DFT results

We ran DFT-PBEsol on AlW₄ (space group I4/m, no. 87) and found that its density of states within about 0.2 eV of the Fermi energy is 0.485 states/eV per atom.
When Y₂NBi (space group P4/nmm, no. 129) (+1% biaxial strain in the (110) plane) is calculated with DFT-PBEsol, the density of states within about 0.2 eV of the Fermi energy is 0.105 states/eV per atom, the elastic strain energy is 2.553 meV atom⁻¹ and the average in-plane stress (tensile positive) is 1.777 GPa.
We ran OFR2 on TiNbAu (space group P-3m1, no. 164) and found that its density of states within about 0.2 eV of the Fermi energy is 0.686 states/eV per atom.
When ZrTiAg (space group I4mm) (-2% uniaxial strain along [100]) is calculated with DFT-r2SCAN, the density of states within about 0.2 eV of the Fermi energy is 0.683 states/eV per atom, the mean magnitude of the group velocity on the Fermi surface is 3.322 10⁵ m/s, the elastic strain energy is 2.774 meV atom⁻¹ and the axial stress under uniaxial loading (tensile positive) is -2.293 GPa.
When ScIr₂Ga (space group Fm-3m, no. 225) (+2% biaxial strain in the (110) plane) is calculated with rSCAN, the density of states within about 0.2 eV of the Fermi energy is 0.136 states/eV per atom.
We ran DFT-HSE06 on BaGa₄Si₃ (space group P4/mmm, no. 123) (on the lattice of BaGa4Al3) and found that its density of states within about 0.2 eV of the Fermi energy is 0.283 states/eV per atom.
We ran N12 on La₂IrCuC (space group P4/mmm, no. 123) and found that its density of states within about 0.2 eV of the Fermi energy is 0.505 states/eV per atom.
When HfTaZrSi6 (space group P2) (on the lattice of HfTaVSi6) is calculated with DFT-PBEsol, the density of states within about 0.2 eV of the Fermi energy is 0.251 states/eV per atom.
We ran DFT-HSE06 on GaZn₂Ge (space group R3m, no. 160) and found that its density of states within about 0.2 eV of the Fermi energy is 0.321 states/eV per atom and its mean magnitude of the group velocity on the Fermi surface is 12.48 10⁵ m/s.
When LuZrZnCd (space group I4/mmm, no. 139) is calculated with MS-PBEl, the density of states within about 0.2 eV of the Fermi energy is 0.903 states/eV per atom.
When La₃ZnIn₂ (space group P4/mmm, no. 123) (+1.5% biaxial strain in the (001) plane) is calculated with r2SCAN+SOC, the density of states within about 0.2 eV of the Fermi energy is 0.825 states/eV per atom, the elastic strain energy is 2.357 meV atom⁻¹ and the average in-plane stress (tensile positive) is 0.821 GPa.
We ran DFT-HSE06 on WMoIrNi (space group Pmmm) and found that its density of states within about 0.2 eV of the Fermi energy is 0.450 states/eV per atom and its mean magnitude of the group velocity on the Fermi surface is 5.445 10⁵ m/s.